Simulation summary

With DFT-LDA, we obtain for monoclinic ordered PbSnSe0.5TeS0.5 in Pm (remark: doubtful: it includes the strain energy of another functional's geometry) a formation energy of -0.39 eV per atom.

With mBEEF, we obtain for Te substituting for Al in chalcopyrite CuAlS2 in I-42d (1 in 8) a maximum site-projected spin moment of 0.231 Bohr magnetons.

Calculations on the (010) facet of monoclinic CdCu2GeS3Te in Cm (slab thickness = 7.9 Å) with HSE06 hybrid DFT yield an electron affinity χ of 3.78 eV.

With MACE-MPA-0 (machine-learned potential), we obtain for tetragonal Al5Ni in P4/mmm an elastic constant C44 of 30.97 GPa, a VRH Poisson's ratio of 0.349, a polycrystalline longitudinal elastic wave velocity vl of 6.378 km/s, a polycrystalline transverse sound velocity of 3.067 km/s and an elastic Debye temperature θD of 416.3 K.

With r2SCAN meta-GGA, we obtain for tetragonal Al5Ni2Ti in I4/mmm a V/N of 13.7 Å3/atom.

With GGA-PBEsol, we obtain for the (11-20) surface of PdNi5 in P-6m2 (6.3 Å film) a work function φ of 4.71 eV.

Calculations on tetragonal ordered Hf0.25Zr0.75IrSb in P-42m with r2SCAN meta-GGA yield an elastic Debye temperature θD of 296.7 K.

With r2SCAN meta-GGA, we obtain for S substituting for Se in a sheet of Si2Se (1 in 16) an E_vac − E_VBM of 4.92 eV.